Co2ZrAl (Fm-3m): theory against experiment

Net moment. Calculations give 0.25 μB/atom with GGA-PBE, 0.258 μB/atom with HSE, 0.245 μB/atom with GGA-PBEsol, 0 μB/atom with r2SCAN+rVV10, 0.736 μB/atom with HSE12s, 0.251 μB/atom with MS0, 0 μB/atom with LDA, 0 μB/atom with r²SCAN, 0.25 μB/atom with OFR2, 0.24 μB/atom with rev-vdW-DF2+SOC and 0.251 μB/atom with rVV10. Measurements give 0.152 μB (saturation moment per atom, at 4.2 or 5 K).

Lattice constant a. Calculations give 5.995 Å with GGA-PBEsol and 6.044 Å with r²SCAN. Measurements give 6.078 Å (Heusler) and 6.082 Å (L21 Heusler, polycrystal, X-ray Debye-Scherrer).